Simulation summary

[RPBE//rev-vdW-DF2] reaction Rh(acac)(cod)* → Rh(cod)* + acac* on Rh(211) precovered with 5.6 Al per nm², 1.78 nm² cell, acac: acetylacetonate, cod: 1,5-cyclooctadiene (remark: the clean surface was searched harder than the layer; no saddle was found on the path): energy of the proposed path's top less that on the clean surface, both relative to the gas = -0.49 eV
[optB86b-vdW on r2SCAN geometries] zirconium nitride (ZrN) (Fm-3m, cubic), vacancy-mediated migration of Rh, replacing zirconium, with a zirconium-site vacancy as its partner (remark: not checked against measurements): solute-vacancy binding energy (positive if they attract) = -0.01 eV
[HSE06 ΔSCF on r2SCAN+rVV10 geometries] bare (110) face of GaAs, surface As atom (bonded to 3 Ga, and to Al of the adsorbate; 0.2 Å below the adsorbate-free surface's top heavy atom) beside intact adsorbed AlMe2Cl, surface coverage 0.74 nm⁻² (remark: its lab check passed, but had no case like this): core-level As 3d5/2 binding-energy shift (relative to the substrate's own line) = 0.20 eV
[HSE06 on r2SCAN+rVV10 geometries] N:ZrO2 (antipolar Pbca, N on 3.12% of anion sites, compensating V_O on 1.56% of O sites), epitaxially constrained to the polar phase's 0% biaxially strained (001) plane, in its own most stable orientation, Zr32O61N2 cell (remark: not checked against measurements): energy relative to the polar Pca21 film = -3.5 meV per formula unit